First-principles data

* calcium palladium aluminum silicide (CaPdAlSi2) in I-4m2, no. 119: N12 DOS near E_F (about ±0.2 eV) 0.212 states/eV per atom
* intermetallic AgCu4 in C2/m, no. 12: HSE DOS near E_F (about ±0.2 eV) 0.225 states/eV per atom